MgCdTeS in Cm by SOGGA => mixing enthalpy with respect to Cm MgCdTe2 and Cm MgCdS2 45.72 meV atom⁻¹